First-principles data

Q: What does rev-vdW-DF2 give for the cyclo-CH(O)CHCHCHCH adsorption structure on Co(0001)?
A: The net atoms-in-molecules (AIM) charge of the adsorbate is -1.11 e, the work function change upon adsorption at one adsorbate per 0.85 nm² is -1.05 eV and the highest-frequency harmonic mode of the adsorbate is 3081 cm^-1.

Task: estimate the B2GP-PLYP-D3(BJ)//ωB97X-D3(BJ) result for the gas-phase dissociation MoO2(Me-amd)2 → MoO(Me-amd)2 + O (Me-amd: N,N'-dimethylacetamidinato) (remark: not checked against measurements).
Answer: bond dissociation energy D_0 5.40 eV

Q: What does detailed balance with unit sticking on RPBE//rev-vdW-DF2 give for MoO2Cl adsorbed on Si-terminated Mo3Si(110) (remark: the same calculation in rev-vdW-DF2 missed its lab check on binding energies)?
A: The base-10 logarithm of the desorption rate constant in s⁻¹ at 200 °C is -11.5, the base-10 logarithm of the desorption rate constant in s⁻¹ at 300 °C is -6.3 and the base-10 logarithm of the desorption rate constant in s⁻¹ at 400 °C is -2.6.

Task: estimate the ωB97M-V//PBE0-D3(BJ) result for the gas-phase reaction Al(CH3CH2CH2CH2)(CH3)2 → AlH(CH3)2 + CH3CH2CHCH2 (remark: this method missed its lab check on main-group barriers).
Answer: Eyring activation enthalpy at 298 K (single step) 120.1 kJ mol⁻¹

Q: What does r2SCAN-D4//ωB97X-D3(BJ) give for the gas-phase dissociation SiMe2Et → SiMeEt + CH3 (remark: not checked against measurements)?
A: The bond dissociation energy D_0 is 2.79 eV.

Task: estimate the r2SCAN+rVV10//rev-vdW-DF2 result for SiHOC(CF₃)(CHC(CF₃)(O))* → hfac* + SiH* on Ir(111) (hfac: hexafluoroacetylacetonate) (remark: not checked against measurements).
Answer: ΔE_rxn (species adsorbed separately) 0.23 eV

Q: What does PBEsol ΔSCF on r2SCAN+rVV10 geometries give for a Cl atom (in Cl2MoO; bonded to Mo) of the adsorbed product of the step O-MoOCl3* + H → O-MoOCl2* + HCl (earlier: MoOCl4 binds at O-H and loses Cl as HCl) on hydroxylated α-cristobalite SiO₂(101) (single silanols, 4.9 OH/nm²) (coverage 0.61 × 10¹⁴ cm⁻²) (remark: its lab check passed, but had no case like this; the product may have lower forms)?
A: The Cl 2p3/2 XPS binding energy referred to the vacuum level of the surface before adsorption and calibrated to a single measured peak is 204.41 eV.

Q: What does r2SCAN give for cubic carbon in Fd3̄m (uniaxial deformation normal to the (110) planes, Poisson effect suppressed) (remark: past the first instability in r2SCAN)?
A: The lowest phonon frequency at 21% tensile strain (small-supercell wavevectors, translational modes excluded, negative if imaginary) is 10.52 THz.

Q: What does r2SCAN ΔSCF on r2SCAN+rVV10 geometries give for a C atom (bonded to O and 2 C, and to Ru of the surface; one of 2 alike) of intact adsorbed hexafluoroacetylacetone (enol) on pristine RuAl (110) facet (coverage 1.00 × 10¹⁴ cm⁻²) (remark: its lab check passed, but had no case like this)?
A: The binding energy of the C 1s photoemission line (zero at the Fermi level, calibrated using one measured line) is 285.76 eV.

Q: What does r2SCAN+rVV10 give for the reaction MoCp2H2 → MoH(C5H5)2* + H* (MoCp2H2 = bis(cyclopentadienyl)dihydridomolybdenum) at a full inhibitor layer of acetic acid (bound by AcOH → C2H3O* + O* + ½ H2; 3.9 per nm²), less one molecule per cell, on Mo(110) (clean surface) (1.54 nm² periodic slab model) (remark: an unconfirmed saddle; the inhibitors move aside, over an unknown barrier)?
A: The TS Mo···H distance, shorter reacting contact is 1.81 angstrom, the longer reacting Mo-H distance at the transition state is 2.31 angstrom and the transition-state Mo–Mo separation at the reaction centre is 3.08 angstrom.

Q: What does HISS give for Si dangling bond back-bonded to one Ge, one O and one Si near the interface of HfO₂/SiO₂ on Si₀.₅Ge₀.₅(001) pseudomorphically strained to Si (0.4 Å into the Si0.5Ge0.5 from interface 4, the lower (001) face of Si0.5Ge0.5 against SiO2, total charge +1, reaction: Si-H + H in a bond of the channel → bare Si + H2) (remark: one path at one site in one model; the same calculation in HSE06 missed its lab check)?
A: The initial state (IS) energy with the zero set at the noninteracting neutral dangling bond, gas-phase H₂ and Si₀.₅Ge₀.₅ valence-band-edge hole is -0.46 eV, the energy of the transition state measured from the separated neutral dangling bond, H₂ gas molecule and hole at the top of the Si₀.₅Ge₀.₅ valence band is 0.91 eV and the FS energy vs. bare neutral DB, H₂(g) and a hole at the Si₀.₅Ge₀.₅ VB edge is -0.05 eV.

Task: estimate the ωB97M-V without VV10//ωB97X-D3(BJ) result for gaseous PtBr2 (name: platinum dibromide) (remark: not checked against measurements).
Answer: isotropic static electronic polarizability 13.5 Å^3

Q: What does RPBE//rev-vdW-DF2 give for the reaction C2H4* + O* → CH2CH* + OH* on Ru(0001)?
A: The activation barrier from reactants adsorbed at infinite separation is 1.43 eV.

Q: What does transition-state theory on r2SCAN+rVV10 give for the reaction [C5H7O2]* + TiCl4 → Cl* + [C5H7O2]TiCl3* at a full inhibitor layer of acetylacetone (enol) (bound by Hacac → C5H7O2* + ½ H2; 3.4 per nm²), less one molecule per cell, on TiN(100) (clean surface) (10 Pa gas pressure, 1.78 nm² cell) (remark: not checked against measurements; from a constrained structure, not a true saddle; the adsorbed precursor is ionized, so this holds only at about one per cell; the product can fall back, so it assumes a further step that takes 1 s; with estimated vibrations)?
A: The common logarithm of the net per-site reaction rate in s⁻¹ at 150 °C, competition from other reactions ignored is 2.3, the common logarithm of the net per-site reaction rate in s⁻¹ at 250 °C, competition from other reactions ignored is -0.7 and the common logarithm of the net per-site reaction rate in s⁻¹ at 350 °C, competition from other reactions ignored is -2.7.

Task: estimate the r2SCAN+SOC result for orthorhombic Pd₄SrB in Pnma (r2SCAN-relaxed structure, b < a < c).
Answer: ρ₀λ product along a (constant mean free path approximation) 15.9 ×10⁻¹⁶ Ω m², ρ₀λ product along b (constant mean free path approximation) 28.4 ×10⁻¹⁶ Ω m², resistivity–mean free path product for transport along c, constant-λ approximation 42.3 ×10⁻¹⁶ Ω m² and constant-mean-free-path ρλ (harmonic mean over the three principal axes) 24.7 ×10⁻¹⁶ Ω m²

Task: estimate the transition-state theory on r2SCAN+rVV10 (no better than guessing on published processes) result for the initial uptake of tetraisopropoxohafnium after the inhibitor acetic acid (100 Pa; a layer with a one-molecule gap in each cell wherever it stays) on clean W(110) vs. amorphous SiO₂ with 4.1 OH/nm² (at 10 Pa precursor) (remark: this method missed its lab check on sticking probabilities; first steps on ideal surfaces, not a film's selectivity; one patch of a glass that a learned potential made; the slab has a lower form; this approach missed its lab check on selectivity; uptake on SiO2 is rough; uptake on W(110) is rough).
Answer: log10 of the ratio of the uptake rate on W(110) to that on SiO₂ at 150 °C -28.0 and log10 of the ratio of the uptake rate on W(110) to that on SiO₂ at 250 °C -24.6